Calculated properties

Compound & Space group & System & Method & Remark & Fermi contact hyperfine parameter a of ¹¹⁵In [MHz] & Anisotropic ¹¹⁵In hyperfine interaction constant b (A∥ = a + 2b) [MHz] \\
\hline
cubic indium phosphide & #216 & complex of N on the P site and the P vacancy, charge 0, spin 1/2, about C1 symmetry, nucleus: In with 4 P at 2.56 to 2.57 Å, 4.27 Å from the atom with the most spin & HSE06 & this charge is never the stable one; the isotropic part lacks core polarization & 102 & 5.14 \\
bixbyite indium oxide & #206 & complex of N on the O site and the In vacancy, charge 0, spin 1, on the In site with 6 O at a mean 2.19 Å, about C1 symmetry, nucleus: In with 5 O at 2.13 to 2.17 Å and 1 N at 2.50 Å, 2.5 Å from the atom with the most spin & PBEsol on HSE06 geometries & the isotropic part lacks core polarization & 144 & 10.5 \\
monoclinic hafnium oxide & - & complex of In on the Hf site and Cu at an interstitial site, charge -1, spin 1/2, about C1 symmetry, nucleus: In with 7 O at 2.16 to 2.34 Å and 1 Cu at 2.58 Å, part of the defect, 2.58 Å from the atom with the most spin & r2SCAN on HSE06 geometries & this charge is never the stable one; the isotropic part lacks core polarization & 38.6 & -0.55 \\
IGZO (InGaZnO$_{4}$) & #10 & complex of W on the In site and the Ga vacancy, Ga and Zn ordered in rows, charge -1, spin 1/2, on the In site with 6 O at a mean 2.19 Å, about C1 symmetry, nucleus: In with 6 O at 2.13 to 2.31 Å, 3.34 Å from the atom with the most spin & HSE06 & sensitive to the k-mesh; the isotropic part lacks core polarization & 350 & 5.17 \\
rutile tin dioxide & - & In on the Sn site, charge +1, spin 1, about C2v symmetry, nucleus: In with 6 O at 2.06 to 2.31 Å, part of the defect, 2.3 Å from the atom with the most spin & DD-PBE0 on HSE06 geometries & the isotropic part lacks core polarization & -43.8 & -1.10 \\